monoclinic ScInN₂ (Pm); HSE03; theoretical widest gap near the Fermi level: 1.651 eV; theoretical gap between filled and empty levels: 1.651 eV
Y2GaInN4 (R-3m), neutral In-on-Ga antisite, 32-atom cell; PBE0@PBE; theoretical widest gap near the Fermi level: 3.488 eV; theoretical gap between filled and empty levels: 3.488 eV
orthorhombic GeSi₃O₈ (Cmmm), neutral Ge_Si defect (site 2 of 2), 24-atom host supercell; DFT (PBEsol); theoretical widest gap near the Fermi level: 3.298 eV; theoretical gap between filled and empty levels: 3.298 eV
monoclinic In₃Ga₂P₅ (Cm), Mg_In defect (site 2 of 3), sublattice concentration 1/9; DFT (r2SCAN); theoretical widest gap near the Fermi level: 0.937 eV; theoretical gap between filled and empty levels: 0.000 eV